Calculated properties

* corundum-type gallium oxide: AM05 calculated lowest direct band-gap energy E_dir 2.620 eV; vs experimental value: smallest direct gap = 5.3 eV (α (corundum))
* Ru2Ni2Cu3Al7 (space group P4mm): PET-OMat-S (machine-learned potential) lowest zone-center optical phonon frequency (negative if imaginary) 60.03 cm-1
* GaIn7Te4Se4 (space group #6), uniaxial strain ε = +2% along [100]: r²SCAN+D3(BJ) lattice constant a 7.310 angstrom, cell parameter along the b axis 4.122 angstrom, c lattice constant 17.21 angstrom, ρ 5.443 g/cm3, average distance from each atom to its closest neighbor 2.690 angstrom, minimum first-shell coordination distance d_min of Ga 2.526 angstrom
* NbW2RuO8 (space group #65): PET-OMAD-S (machine-learned potential) mean atomic volume 11.0 Å^3/atom